Computed values

At the AM05 level, TaTi₄CN₄ in P3m1 (remark: doubtful: the run may have ended in a false, metastable or unconverged electronic or spin state) shows a net magnetization of 0.04 Bohr magnetons per atom.
At the HSE12s level, cobalt zinc gallium germanide (Co₆ZnGaGe₄) in P6/mmm (remark: doubtful: the cell isn't fully relaxed) shows a net magnetization of 0.96 Bohr magnetons per atom.